Computed values

We ran DFT-r2SCAN on ordered Sc₀.₂Ga₀.₈N (Pmn2₁, orthorhombic) and found that its density is 5.72 g/cm^3, its decomposition energy (negative if stable) is 34 meV atom⁻¹ and its E_coh per atom is 4.86 eV/atom.
We ran DFT-PBEsol on NbMn₂AlC₂ (niobium manganese aluminum carbide) (P6₃/mmc, hexagonal) and found that its density is 6.36 g/cm^3, its decomposition energy (negative if stable) is 27 meV atom⁻¹ and its density of states at the Fermi energy is 0.50 per eV per atom.
We ran DFT-r2SCAN on GeIr₂O₆ (C2, monoclinic) (no spin) and found that its density is 9.74 g/cm^3, its E_coh per atom is 4.90 eV/atom and its density of states at the Fermi energy is 0.586 per eV per atom.
We ran r2SCAN+rVV10 on Pb₂S (lead sulfide) (P-3m1, trigonal) and found that its density is 9.14 g/cm^3, its decomposition energy (negative if stable) is 218 meV atom⁻¹, its E_coh per atom is 3.32 eV/atom and its density of states at the Fermi energy is 0.51 per eV per atom.
When BaFe6As4O20 (Pm) is calculated with r2SCAN+U, the density is 3.89 g/cm^3.
We ran DFT-r2SCAN on CsCuFe₂Se₃S (Pc, monoclinic) and found that its density is 4.13 g/cm^3, its decomposition energy (negative if stable) is 30 meV atom⁻¹ and its E_coh per atom is 3.75 eV/atom.
When BaBiMnFeO5 (P4/nmm) is calculated with DFT-r2SCAN, the density is 7.33 g/cm^3 and the E_coh per atom is 4.89 eV/atom.
When BaS (Fm-3m) is measured, the density is 4.376 g/cm³ (cubic, 298 K) and the cohesive energy is 4.7 eV per atom (from formation heats). When rock-salt barium sulfide is calculated with DFT-r2SCAN, the density is 4.24 g/cm^3, the decomposition energy (negative if stable) is -330 meV atom⁻¹ and the E_coh per atom is 4.92 eV/atom.
When Si₂S₅ (I4₁/acd, tetragonal) is calculated with r2SCAN+rVV10, the density is 1.98 g/cm^3, the decomposition energy (negative if stable) is 76 meV atom⁻¹ and the E_coh per atom is 4.14 eV/atom.
We ran r2SCAN+U+rVV10 on NiCo₂SnO₆ (nickel cobalt tin oxide) (Pc, monoclinic) and found that its density is 6.88 g/cm^3 and its decomposition energy (negative if stable) is 124 meV atom⁻¹.
We ran DFT-r2SCAN on NdRu2O5 (Pnma) and found that its density is 7.78 g/cm^3, its decomposition energy (negative if stable) is 52 meV atom⁻¹ and its density of states at the Fermi energy is 0.28 per eV per atom.
Experiment gives Al4C3 (R-3m) a density of 2.95 g/cm³ (D71). When rhombohedral aluminum carbide is calculated with r2SCAN+rVV10, the density is 2.99 g/cm^3 and the E_coh per atom is 5.67 eV/atom.
We ran DFT-r2SCAN on BiGaO3 (P1) and found that its density is 8.32 g/cm^3 and its E_coh per atom is 4.40 eV/atom.
We ran DFT-r2SCAN on AuBO2 (P21) and found that its density is 9.34 g/cm^3, its decomposition energy (negative if stable) is 46 meV atom⁻¹, its E_coh per atom is 5.40 eV/atom and its density of states at the Fermi energy is 0.10 per eV per atom.
When ZrB₃ (zirconium boride) (P-31m, trigonal) is calculated with DFT-r2SCAN, the density is 5.30 g/cm^3, the decomposition energy (negative if stable) is 95 meV atom⁻¹, the E_coh per atom is 6.77 eV/atom and the density of states at the Fermi energy is 0.11 per eV per atom.
When BiTiO₃ (bismuth titanium oxide) (Cc, monoclinic) is calculated with r2SCAN+U+rVV10, the density is 7.49 g/cm^3, the decomposition energy (negative if stable) is 65 meV atom⁻¹ and the density of states at the Fermi energy is 0.03 per eV per atom.